DFT results

Within DFT-PBEsol, the band of the C-C stretch of CH3 bonded to C (mixed with the rock of CH3 bonded to C; the higher in wavenumber of 2 such; one mode per cell) at the reacting site after the step O-AlMe(OiPr)* + H2O → O-Al(OH)(OiPr)* + CH4 (earlier: AlMe2(OiPr) monomer binds at O-H and loses Me as CH4) on a-InGaZnO4 terminated by OH at an areal density of 6.9 nm⁻² (simulation cell of 1.2 nm²) (remark: not checked against measurements; one small patch, and a learned potential made the glass; the product may have lower forms) is found to have an infrared band strength per cell for out-of-plane polarisation of 0.5 km/mol.
A surface O atom (bonded to H and Si, and to Al of the adsorbate; donating an H bond to O; level with the adsorbate-free surface's top heavy atom) beside intact adsorbed AlMe3 on α-quartz SiO2(10-10) surface with vicinal silanols at 7.6 per square nanometre (adsorbate coverage of 0.76 per nm²) was studied in r2SCAN+rVV10, where its O–H bond length equals 1.01 angstrom, its O–Si bond length equals 1.64 angstrom, its O–Al(ads) bond length equals 1.97 angstrom and its r(H···O) as hydrogen-bond donor equals 1.56 angstrom.
acid hydrolysis of the Si–N bond of SiF2-NH in the SiF2NH(SiH2NH)3 ring (silicon nitride cluster model) with H3O⁺ in aqueous solution (3 added explicit waters, c(etchant) = 1 mol/L, along the associative path) was studied in ωB97M-V/C-PCM//B3LYP-D4 (remark: this method missed its lab check; the change with temperature is unreliable; ωB97M-V's Si-N barriers are far below those from measured etch rates), where its base-10 logarithm of the per-bond Eyring rate in s⁻¹ at 80 °C and an etchant concentration of 1 mol L⁻¹ equals 4.3 and its base-10 logarithm of the per-bond Eyring rate in s⁻¹ at 160 °C and an etchant concentration of 1 mol L⁻¹ equals 4.3.
HfO2:La (Pca2₁, 6.25% cation-site substitution, 1.56% of O sites vacant for charge balance) (ε = +1% (biaxial), (111) film, Hf30La2O63 SQS supercell, uniform P reversal, oxygen moving across the cation planes via a Pbcm structure) was studied in DFT-PBEsol (remark: not checked against measurements), where its ΔE_sw (switching barrier) equals 156.3 meV per formula unit, its end-point energy difference of the switching path (final minus initial) at fixed dopant arrangement equals 2.3 meV per formula unit and its ½ΔP on switching, c-axis component equals 67.9 μC/cm².